Simulation summary

[PET-OMat-S (machine-learned potential)] Pd₂AuMg (space group #131): elastic tensor component C11 = 118.4 GPa, elastic tensor component C12 = 129.7 GPa, elastic tensor component C13 = 115.4 GPa, elastic tensor component C33 = 130.8 GPa, elastic tensor component C44 = 76.78 GPa
[PET-OMat-S (machine-learned potential)] Ti₂Co (space group #140) (remark: doubtful: the cell is unstable against strain in DFT): elastic tensor component C11 = 153.6 GPa, elastic tensor component C12 = 161.7 GPa, elastic tensor component C13 = 99.45 GPa, elastic tensor component C33 = 167.7 GPa, elastic tensor component C44 = 18.41 GPa
[PET-OMAD-S (machine-learned potential)] In₃PtAu₂ (space group #123), on the lattice of Mg3PtAu2: elastic tensor component C11 = 210.0 GPa, elastic tensor component C12 = 216.3 GPa, elastic tensor component C13 = 214.8 GPa, elastic tensor component C33 = 212.7 GPa, elastic tensor component C44 = 29.01 GPa
[PET-OMat-S (machine-learned potential)] TaMo2Ni (space group R-3m): elastic tensor component C11 = 193.6 GPa, elastic tensor component C12 = 298.8 GPa, elastic tensor component C13 = 114.9 GPa, elastic tensor component C33 = 357.5 GPa, elastic tensor component C44 = -120.5 GPa